First-principles data

Q: What does r²SCAN give for ordered Sr₀.₅Ca₀.₅MgZnGe₂ (space group C222) (-2% uniaxial deformation along [001]) (remark: doubtful)?
A: The density of states within about 0.2 eV of the Fermi energy is 0.266 states/eV per atom.

Q: What does LDA give for Ga₄N₂PAs (space group Cm)?
A: The calculated band gap is 0.0 eV.

Q: What does GGA-PBEsol give for MgY₂ intermetallic (space group I4/mmm) (fixed MgLa₂ cell)?
A: The θD from the mean sound velocity is 248.0 K.

Task: estimate the r²SCAN result for PtZn₂Ge (platinum zinc germanide) (space group P6₃/mmc) (ε_biax = +3% in the (0001) plane, all other strains zero).
Answer: mean nearest-neighbor separation 2.585 Å, minimum first-shell coordination distance d_min of Zn 2.616 Å and maximum first-shell bond length around zinc 2.897 Å